Simulation summary

At the r²SCAN level, CNTa4 [C2/m, #12] shows a bulk resistivity times mean free path along the axis where the product is largest of 12.2 ×10⁻¹⁶ Ω m².